DFT results

## Sc2CH2 in P-3m1, -0.5% biaxial strain in the (0001) plane
DFT (PBEsol) results
remark: without LO-TO splitting
highest-frequency Γ mode without LO–TO splitting: 1146 cm-1

## Cd$_{2}$PbSSe$_{2}$ in P3m1
rSCAN results
calculated bandgap energy: 0.57 eV

## VBi$_{2}$SbO$_{8}$ in I$\bar{4}$
DFT-LDA results
remark: doubtful
conduction-band effective mass: 2.68 m0

## lanthanum gold zinc silicide LaAu$_{2}$ZnSi in I$\bar{4}$m2
r2SCAN meta-GGA results
V/N: 20.3 Å³ per atom

## black orthorhombic PbCsI$_{3}$, -1.6% strain applied along the [100] axis
DFT (PBEsol) results
lowest zone-center optical phonon frequency (negative if imaginary): 16.88 cm-1

## La-Ag-Zn compound LaAg$_{3}$Zn in Cm
DFT (PBEsol) results
V/N: 20.4 Å³ per atom

## Sc2InAl2N5 in C2/m
DFT (PBEsol) results
conduction-band effective mass: 0.55 m0

## Nb$_{2}$CN in Cmc2$_{1}$
DFT (PBEsol) results
D(E) averaged from about 0.2 eV below to about 0.2 eV above E$_{F}$: 0.504 states/eV per atom